Calculated properties

Calculations on an In–Al defect pair (In<sub>Si</sub>–Al<sub>Si</sub>) in diamond cubic Si [#227] (charge -1, spin 1/2, about C3v symmetry, nucleus: Si with 4 Si at 2.35 to 2.36 Å, 7.92 Å from the atom with the most spin, mean of 3 alike) with DD-PBE0 on HSE06 geometries yield a site spin magnetisation (Voronoi-cell integration) of 0.013 electrons.